First-principles data

With PET-OMat-S (machine-learned potential), we obtain for Pt3Co5Ni2 [P3m1] a C44 of 30.33 GPa, a Poisson's ratio from the Hill-averaged bulk and shear moduli of 0.359, a polycrystalline longitudinal elastic wave velocity vl of 4.751 km/s, a vt (polycrystal) of 2.231 km/s and a θD from the mean sound velocity of 320.9 K.
With MACE-MPA-0 (machine-learned potential), we obtain for CuMgCaS3 [P-6] (ε_[0001] = +3%, uniaxial) a ΔE vs. the undeformed cell of 4.713 meV/atom and a stress along the uniaxial loading direction (positive for tension) of 2.373 GPa.